DFT results

[N12] VMo3 (#71), (010)-oriented surface, 6.5 Å film: electron work function = 4.45 eV
[GGA-PBEsol] orthorhombic ZnSiN2 (#33), iron-on-silicon substitution, 1 in 8: M_tot per cell = 4 μ_B, maximum site-projected spin moment = 2.815 μ_B
[AM05] AlB2-type ScB2 (P6/mmm), C substituting for B, 1 in 16: mean density of states in a window of roughly ±0.4 eV centred on EF = 0.299 states/eV per atom
[r2SCAN+rVV10] FeSeS (#14), (010)-oriented surface, 13.8 Å film: electron affinity (EA) = 4.81 eV
[GGA-PBEsol] Rb2ThSnS4 (P2/m), neutral Rb vacancy (site 1 of 2), 32-atom cell, from the pure elements: formation enthalpy = 2.41 eV
[HSE] Ga5Al2As3Sb4 (#44), tin-on-gallium substitution (next to 3 As and 1 Sb), 1 in 10: calculated widest band gap in the vicinity of the Fermi level = 0.324 eV, calculated E_LUMO − E_HOMO = 0.000 eV
[HSE] CaMo2O4 (#63), neutral missing calcium atom, 42-atom cell: mean density of states in a window of roughly ±0.4 eV centred on EF = 0.182 states/eV per atom
[mTASK] TiP2O6F2 (#164), two-dimensional (2D) nanosheet, 2 layers: hole effective mass mh* harmonically averaged over directions = 1.304 m₀
[GGA-PBEsol] Cd5S2Te3 (#44): lowest zone-center optical phonon frequency (negative if imaginary) = 29.54 cm-1
[DFT-LDA] UCuSb2 (#129), (101)-oriented surface, 3.9 Å film (remark: doubtful: it includes the strain energy of another functional's geometry): surface energy = 1.24 J/m^2
[HSE] Au3In3BiSb2 (#156) (remark: doubtful: it includes the strain energy of another functional's geometry): heat of formation = -0.09 eV atom⁻¹
[GGA-PBEsol] Sc8P3S4O (R-3m), Se substituting for P, 1 in 6: mean density of states in a window of roughly ±0.4 eV centred on EF = 0.412 states/eV per atom
[rev-vdW-DF2] Ba8RhAu4 (#166), neutral missing barium atom (3-fold site), 26-atom cell, from the pure elements (remark: doubtful: it includes the strain energy of another functional's geometry): formation enthalpy = 1.72 eV
[PBEsol+DMFT] Heusler MnFe2Al (remark: not the ground state): largest long-lived d-shell local moment in the paramagnetic state = 2.334 μ_B, instantaneous d-shell moment (maximum over sites) = 2.793 μ_B
[GGA-PBEsol] Rh4NiZn, (100) slab, about 13 Å thick (on the ordered crystal's own axes), with Co for the outermost Ni: average nearest-neighbour interatomic distance = 2.582 Å, height difference Δz between the highest and lowest atoms = 11.17 Å, first-neighbor distance from a substitutional site to the film's host atoms = 2.542 Å
[HSE] Zn5S2Se3 (#8), phosphorus-on-selenium substitution (site 2 of 3), 1 in 9 (remark: doubtful: it includes the strain energy of another functional's geometry): substitutional energy = 2.51 eV
[HSE] RuNi5 (#59), (010)-oriented surface, 7.5 Å film: electron work function = 4.32 eV
[GGA-PBEsol] Ba2Co2SiGe (#74): V/N = 25.3 Å^3/atom
[rVV10] InAlSb2 (#160), germanium-on-aluminum substitution (site 2 of 2), 1 in 8: calculated E_LUMO − E_HOMO = 0.000 eV
[rVV10] HfTiSnS6 (#156), vanadium-on-hafnium substitution, 1 in 4: M_tot per cell = 1 μ_B, maximum site-projected spin moment = 1.051 μ_B
[r²SCAN] KCuH2 (C2/m), (110) surface, 12.5 Å film: electron affinity (EA) = 1.36 eV
[r2SCAN+rVV10] Pt3TeS4Se (#146), two-dimensional (2D) nanosheet, 2 layers (remark: doubtful): electron affinity (EA) = 4.15 eV
[GGA-PBEsol] zircon-type YbVO4, (110)-oriented surface, 7.4 Å film: surface energy = 0.76 J/m^2
[r²SCAN] Ta4MoC4 (#87), (100)-oriented surface, 13.8 Å film: mean density of states in a window of roughly ±0.2 eV centred on EF = 0.354 states/eV per atom